First-principles data

When Pb2ZrTiO6 in Pmm2 (-1.5% biaxial strain in the (100) plane) is calculated with GGA-PBE, the lattice constant a is 4.114 Å, the lattice constant b is 5.689 Å, the lattice constant c is 5.854 Å, the density is 7.871 g/cm³, the mean distance to the nearest neighbour is 2.057 Å and the shortest distance from Pb to its first shell of neighbours is 2.377 Å.
When trigonal AgAuO₂ in P3̄m1 is calculated with GGA-PBE, the density of states within about 0.2 eV of the Fermi level is 0.600 states/eV per atom and the mean Fermi velocity is 2.628 10⁵ m/s.
When tetragonal CaF₂ in P4₂/mnm is calculated with GGA-PBE, the density is 2.639 g/cm³, the mean distance to the nearest neighbour is 2.274 Å, the lattice constant a is 5.236 Å, the lattice constant c is 3.584 Å and the mean distance from the Ca site to its 6 nearest neighbours is 2.286 Å. As measured, CaF2 (fcc, Fm-3m) has a density of 3.181 g/cm³.
We ran GGA-PBE on ferroelectric LiTaO₃ (+2.4% biaxial strain in the (0001) plane, other dimensions held) (remark: doubtful) and found that its hole mass (harmonic mean over directions) is 2.317 m_e.